CsRbSnI6 (F-43m), +1.5% uniaxial strain along [111] by hybrid DFT (HSE06) -> calculated direct gap Eg,dir 0.725 eV